We ran r2SCAN on the (0001) facet of Fe₅Ge in P-3m1 and found that its work function is 4.6 eV.